| compound | space group | method | remark | BaO–SrO mixing energy (P63/mmc endmembers as reference) [meV per atom] |
|---|---|---|---|---|
| ordered Ba₀.₅Sr₀.₅O | Pmma, No. 51 | PBEsol | doubtful: two programs disagree under PBEsol | 36.40 |
| ordered Ba₀.₈₇₅Sr₀.₁₂₅O | P-6m2, No. 187 | HSE06 | doubtful: it includes the strain energy of another functional's geometry | 10.75 |